Calculated properties

DFT (PBE) gives SiWN2 (P3m1) a mean atomic volume of 10.6 Å³ per atom.

DFT (PBE) gives Rh3Te4 (No. 12) a mean atomic volume of 23.1 Å³ per atom.

DFT (PBE) gives HfTiSi2Ge2 (No. 3) a mean atomic volume of 16.3 Å³ per atom.

rigid-ion Morse (force field) predicts that BaCaZr2O6 (No. 123) has a mean atomic volume of 14.4 Å³ per atom.

GFN1-xTB (tight binding) predicts that Al4As3P (No. 215) has a mean atomic volume of 21.5 Å³ per atom.

DFT (PBEsol) predicts that Pt3Pd3SiGe2 (P-6) has a mean atomic volume of 14.8 Å³ per atom.

PET-OMat-S (machine-learned potential) predicts that Ta2NbB2 (No. 127) has a mean atomic volume of 12.8 Å³ per atom.

PET-OMat-S (machine-learned potential) predicts that In2BrI (No. 38) has a mean atomic volume of 36.9 Å³ per atom.